Calculated properties

| formula | space group | case | functional | remark | result |
|---|---|---|---|---|---|
| ZrCl4 on OH/H-terminated Ge(100)-(2×1), one of each per dimer, with the OH groups all on one side of the dimer row | - | molecular adsorption, coverage 0.78 nm⁻² | r2SCAN+rVV10 | not checked against measurements; at best metastable, as a reacted form is lower in r2SCAN+rVV10 | adsorption energy (negative if bound) -1.63 eV |
| monoclinic Ga2O3 | - | N_i, defect charge 0, electron spin 1/2, point symmetry ~C1 | r2SCAN on HSE06 geometries | - | net unpaired spin on all gallium atoms combined 0.02 electrons; net unpaired spin on all nitrogen atoms combined 0.66 electrons; net unpaired spin on all oxygen atoms combined 0.32 electrons |
| zinc-blende ZnSe | F-43m | Ge on Zn's site | HSE06 | a further charge may be stable | max. stable charge state q 2 e; lowest thermodynamically stable charge state 0.00 e |
| reaction [Sb(OH)4]⁻ + C3H4O4 ⇌ [Sb(C3H2O4)(OH)2(H2O)]⁻ + H2O in aqueous solution | - | ligand, in any protonation state: malonate | r2SCAN-D4/SMD//B3LYP-D4 with 12 explicit outer waters | not checked against measurements, and ωB97M-V/SMD's mean absolute error on binding constants is 1.8 log units | log K value for the reaction at 25 °C 6.5 |
| the third intermediate in the aqueous cleavage of the Si-Ge bond of SiH3-GeH3 (a cluster model of SiGe) by F⁻ | - | 3 further explicit waters, etchant at 1 mol/L, associative path; at this point: with the bond broken and a new group on the center | ωB97M-V/SMD//B3LYP-D4 | - | IAO partial charge of the central Si 1.06 e; IAO atomic charge on the departing Ge atom -0.39 e |
| amorphous InGaZnO_x (In/Ga/Zn molar ratio 1/1/4) | - | O vacancy (charge +1; the missing O was bonded to 2 Ga and 1 Zn; nearest metals Ga at 1.6 Å, Zn at 1.8 Å, Ga at 2.0 Å, Ga at 3.3 Å and Ga at 3.4 Å) | r2SCAN | not checked against measurements; a learned potential made the glass; it may ionize in a larger cell; this form is never the stable one in HSE06 | rms EPR linewidth ΔB_rms (whole pattern, In, Ga and H hyperfine structure) 66.3 mT; rms width of the whole ESR spectrum from In, Ga and H hyperfine coupling with the dominant nucleus omitted 39.2 mT; spin PR (fraction of the ~160-atom supercell) 0.072 |
| boron substituting for silicon with added hydrogen close to the interface between SiO2 and Si(001) | - | 3.7 Å on the silicon side of interface no. 1 | HISS | one site in one model; not checked against measurements | binding energy Eb with respect to a free H atom (EF at the Si VBM, Eb > 0 if bound) 2.67 eV; H detachment energy to a free atom (electron chemical potential at Si midgap, positive if bound) 1.96 eV; binding energy relative to an isolated H atom with the Fermi level at the Si conduction band minimum (positive = bound) 1.26 eV |
| one Cd atom on free-standing graphene with a divacancy whose 4 rim atoms each carry one H | - | - | RPBE on r2SCAN+rVV10 geometries | not checked against measurements | activation energy for penetration of the sheet from the site where it lands 4.24 eV |